Task: estimate the r2SCAN result for a (110) slab of Zr$_4$TiAgIn$_2$ (space group I4/mcm).
Answer: surface energy per unit area 1.43 J m⁻²

Q: What does r2SCAN give for Cu$_2$ZnO$_4$ (space group Fd$\bar{3}$m)?
A: The calculated smallest valence-to-conduction band separation at the same k-point is 1.04 eV.

Task: estimate the r2SCAN result for a (001) slab of Ta$_{11}$Ru$_6$Hg$_2$ (space group I4/mmm).
Answer: adsorption energy of intact O$_2$ (r²SCAN) -0.53 eV

Task: estimate the r2SCAN result for Pd$_2$AuPb (space group P4/mmm).
Answer: enthalpy of formation -0.18 eV per atom

Task: estimate the r2SCAN result for Ca2SiB2O7 (space group P-421m).
Answer: enthalpy of formation -3.08 eV per atom

Task: estimate the r2SCAN+rVV10 result for K4BaY6S12 (space group C2/m).
Answer: bulk modulus 44 GPa

Q: What does r2SCAN+rVV10, with faces that a learned potential relaxed and DFT didn't give for BaMgGa$_2$ (space group I4$_1$/amd) (face: (0 0 1))?
A: The nanoparticle formation energy ΔE$_f$ at a size of 5 nm, using slab models relaxed only with a machine-learned interatomic potential is -0.088 eV per atom.

Q: What does HSE06 with spin-orbit coupling give for K6Li3Al3Sb2As4 (space group Ibam)?
A: The Rashba character of the spin texture around the conduction band minimum in HSE06 is 0.00 %, the valley splitting at the valence band maximum (HSE06) is 0.000 meV and the E$_g$^dir − E$_g$ (HSE06+SOC) is 0.00 eV.

Q: What does r2SCAN+rVV10 give for Cs$_3$In$_4$B$_4$N$_4$ (space group P$\bar{6}$m2)?
A: The area-weighted mean surface energy from the Wulff construction is 0.26 J m⁻², the area fraction of the dominant facet family in the Wulff shape is 78 %, the particle flatness (Wulff model) is 8.07, the elongation of the Wulff shape is 1 and the particle sphericity from the Wulff construction is 0.50.

Task: estimate the r2SCAN result for Si2C (space group I-42d).
Answer: net magnetization 0.00 μB per atom

Q: What does r2SCAN+U give for bixbyite titanium(III) oxide (space group Ia$\bar{3}$)?
A: The density is 4.32 g/cm³ and the formation energy ΔE$_{cp}$ relative to the most competing phases is -44 meV per atom.
In the lab, Ti2O3 (corundum, R-3c) shows a density of 4.574 g/cm³ (298 K, X-ray diffraction).

Q: What does r2SCAN give for RbCuU$_2$V$_2$O$_{12}$ (space group P2$_1$/c)?
A: The G is 17 GPa and the modulus of elasticity in tension is 45 GPa.